Computed values

When HfNbW4Zr2Si8 in Pm is calculated with DFT-PBEsol, the ΔHf is -0.44 eV/atom.

We ran PET-OMAD-S (machine-learned potential) on Nb6PtAu in Pm-3 and found that its Debye temperature derived from elastic moduli is 313.1 K.

When Cd substituting for Mg (site 2 of 2) in Mg6AlSn in P-6m2 (1 in 18) is calculated with DFT (r2SCAN), the density of states within about 0.4 eV of the Fermi energy is 0.387 states/eV per atom.

We ran DFT-PBE on a (11-20)-oriented surface of akimotoite (MgSiO3) in R-3 (7.2 Å slab) and found that its average nearest-neighbor distance is 1.777 Å, its separation of the film's two opposite outermost atomic planes is 6.767 Å and its shortest interatomic distance d_min is 1.622 Å.

When Ni2CuAl in Pmm2 is calculated with DFT-PBEsol, the theoretical electronic band gap is 0.00 eV.

When indium incorporated on the silver sublattice in AgCuAl2 in P-6m2 (25% In-doped) is calculated with DFT (r2SCAN), the density of states within about 0.4 eV of the Fermi energy is 0.339 states/eV per atom.

We ran DFT-PBEsol on a (11-20)-oriented surface of GaVC2 in P6_3mc (8.2 Å slab) and found that its electron affinity is 3.96 eV.

We ran hybrid DFT (HSE06) on a slab cut parallel to the (100) plane of ordered GaAs0.4Sb0.6 (approx. thickness: 8 Å, orientation: {110} (parent cubic basis), substitution: N for outermost As) and found that its electron affinity is 3.73 eV.